compound & method & remark & result \\
\hline
ErSi/In$_{2}$AsP (110) & r²SCAN & - & interface energy per unit area -0.08 J m⁻² \\
Mn$_{2}$Au (001) deposited on WSe$_{2}$ (0001) & r²SCAN+rVV10 & this method failed a lab check: work of separation & W$_{sep}$ 0.74 J m⁻² \\
Ni$_{3}$S$_{2}$ (10-11) deposited on Si (110) & r²SCAN+rVV10 & this method failed a lab check: work of separation & W$_{sep}$ 1.69 J m⁻² \\
KNbO3/SrHf0.75Ti0.25O3 on SrHf0.75Ti0.25O3(001) & a dielectric-dependent hybrid with spin–orbit coupling & this method failed a lab check: barrier for electrons & conduction band offset (SrHf$_{0.75}$Ti$_{0.25}$O$_{3}$ relative to KNbO$_{3}$) 1.691 eV \\
NiAl (110) deposited on Si$_{3}$Ge (112) [diamond structure (110)] & r²SCAN+rVV10 & - & shortest interatomic distance across the interface 2.24 Å; interfacial dipole 0.16 eV \\
film of CuZn (110) on MnP-structured NiGe (210) & r²SCAN+rVV10 & - & W$_{sep}$ 2.44 J m⁻²; work of adhesion W$_{ad}$ (at most 2γ_metal) 2.44 J m⁻²; contact angle 59 degrees; interlayer distance at the interface 1.65 Å \\
Al$_{x}$Ga$_{1-x}$N (x = 0.4375)/Al$_{x}$Ga$_{1-x}$N (x = 0.625) heterojunction on a (0001) AlN substrate & HSE06 with spin–orbit coupling & - & conduction band offset (Al$_{0.625}$Ga$_{0.375}$N relative to Al$_{0.4375}$Ga$_{0.5625}$N) 0.274 eV; calculated bandgap of Al$_{0.4375}$Ga$_{0.5625}$N 4.265 eV; calculated bandgap of Al$_{0.625}$Ga$_{0.375}$N 4.692 eV \\
ScGe (010)/Rb$_{2}$P$_{3}$ (011) interface & r²SCAN+rVV10 with HSE06 band edges & this method failed a lab check: a barrier's change between two metals on one substrate & Φ$_{Bn}$ 0.12 eV; Φ$_{Bp}$ 1.23 eV \\